Simulation summary

With rev-vdW-DF2, we obtain for Br4CuIn (C2/m, No. 12) (+1.2% biaxial strain in the (100) plane) an atomic volume of 27 Å³/atom. Calculations on Sr2MnNbO6 (Fm-3m) (started as I4/mmm) with HSE06 yield a maximum local spin moment of 3.800 μB. With MACE-MPA-0 (machine-learned potential), we obtain for Ti3Al3CN5 (P3m1) a Voigt–Reuss–Hill shear modulus of 137.0 GPa, an E_VRH of 342.7 GPa, a C11 of 416.8 GPa, a C12 of 136.5 GPa, a C13 of 116.5 GPa and a C33 of 496.9 GPa. Calculations on In5Al2P5As2 (Imm2) with PBEsol yield an atomic volume of 25 Å³/atom. Calculations on MgYAu2 (Amm2) with r2SCAN yield a formation energy per atom of -0.7 eV/atom. With PBEsol, we obtain for AsBr2SbSr4 (I-4m2, No. 119) a Voigt–Reuss–Hill shear modulus of 18.48 GPa, an E_VRH of 45.77 GPa, a C11 of 83.21 GPa, a C12 of 13.04 GPa and a C13 of 11.59 GPa. Calculations on VCrC (P-31m) with PBEsol yield a formation energy per atom of -0.4 eV/atom. With PBEsol, we obtain for AgZr3C2 (P63/mmc) a formation energy per atom of -0.7 eV/atom.